Simulation summary

melt-quenched amorphous InGaZnO<sub>4</sub> (quench rate 270 K/ps), O atom (bonded to 1 In, 1 Ga and 1 Zn; 2.85 Å from the defect) at an O vacancy holding one H (charge +1; as H on metal; the missing O was bonded to 2 In and 2 Zn; nearest metals Zn at 1.7 Å, Zn at 2.0 Å, In at 2.1 Å, In at 3.0 Å and In at 3.5 Å); HSE06 on r2SCAN geometries (remark: such values missed their lab check; a learned potential made the glass); quadrupole coupling C_Q of ¹⁷O 5.25 MHz